Formula & Symmetry & System & Functional & Remark & Result \\
\hline
hydroxylated wurtzite ZnO(10-10), with 3.0 terminal OH, 3.0 bridging OH and 3.0 H2O per nm² & - & reaction O-H* + Ti(OiPr)4 → O-Ti(OiPr)3* + iPrOH (first ligand exchange), 1.34 nm² cell & r²SCAN+rVV10 & - & length of the new Ti-O bond in the product 1.88 Å \\
AlCl2F* → AlCl2* + F* on Al/Ir-terminated IrAl(110) with 11.7 F/nm² preadsorbed & - & 1.02 nm² cell & r²SCAN+rVV10//rev-vdW-DF2 & the same calculation in rev-vdW-DF2 missed its lab check on clean surfaces' barriers; the layer has a lower arrangement that the search missed; the surface itself rearranges; the layer rearranges into a higher form than its reference, and a lower one may exist; may include a further rebuilding of the surface; any barrier to entering the layer is left out; only an estimate, as no saddle converged & energy of the transition state relative to the gas-phase reactant -0.57 eV \\
HfZrO4 & Pc & Au on Hf's site, net spin 1 μB at charge -2 and 0 μB at charge -3 & r2SCAN meta-GGA & it has rearranged away from the named sites; such values missed their lab check & relaxation energy (charge -2, from the geometry of charge -3) 1.58 eV; relaxation energy (charge -3, from the geometry of charge -2) 1.29 eV \\
α-cristobalite SiO2(101) with 4.9 single silanols per nm² & - & band of the rock of CH3 bonded to Si (mixed with the antisymmetric Si-C stretch of CH3 bonded to Si; the 2nd highest in wavenumber of 3 such; 2 modes per cell) at the reacting site before the step O-SiMe3* + ZrCl4 → O-ZrCl3* + SiMe3Cl (earlier: SiMe3(NMe2) binds at O-H and loses NMe2 as HNMe2), 1.6 nm² cell & r²SCAN+rVV10 & - & share of the named motion in the band 58 % \\
SiH$_{3}$SiH$_{2}$(ads) on (Co,Si)-terminated CoSi(100) with Cl preadsorbed at 8.5 nm⁻² & - & 1.17 nm² cell & rev-vdW-DF2 & the surface itself rearranges; the layer rearranges into a higher form than its reference, and a lower one may exist & shortest bond from adsorbate Si to surface Co 2.34 Å; shortest bond from adsorbate Si to surface Si 2.69 Å; shortest bond from adsorbate H to surface Co 1.55 Å; longest Si-H bond length within the adsorbate 1.72 Å; Si-Si bond length within the adsorbate 2.42 Å \\
4H-SiC & P63mc & Sc on Si's site next to interstitial C, 4H polytype, charge 0, Cs symmetry & RPBE at r²SCAN's lattice & - & bond length C-C (at the defect) 1.312 Å \\
Ge(110), with one F on each top Ge atom & - & etch step (*Ge)GeF3 + *Ge-F → *Ge + *Ge + GeF4(g) (GeF4 leaving, with a neighbour's F; once the site has reacted with 2 F2), 1.36 nm² cell & r²SCAN+rVV10 & its k-points omit Γ, so the gap may be too wide & highest occupied level of the slab (before the step, relative to vacuum) -7.70 eV; lowest unoccupied level of the slab (before the step, relative to vacuum) -5.70 eV \\
bare Rh(111) surface & - & band of the in-plane vibration of H bonded to three Rh (the higher in wavenumber of 2 such; one mode per cell) at the reacting site before the step OMe* + H* → MeOH (earlier: MeOH dissociates at a bond to H), 1.0 nm² cell & rev-vdW-DF2 & not checked against measurements & infrared intensity (per cell, field normal to the surface) 0.1 km/mol \\